Computed values

Compound, Symmetry, Functional, Result
trigonal CsHgScSe3, P3m1, HSEsol, calculated Eg (direct) 1.79 eV; calculated electronic band gap Eg with SOC included 1.65 eV; D_calc 5.98 g/cm3; energy relative to competing phases 68 meV/atom
tetragonal NiCu3Be4, I4/mmm, r2SCAN, volume per atom 9.3 Å^3/atom
hexagonal PtBe4Al, P6_3mc, r2SCAN, shear modulus 129 GPa; Young's modulus 307 GPa
LiNbO3-type zinc metatitanate, R3c, r2SCAN, net magnetic moment μ 0.00 μ_B/atom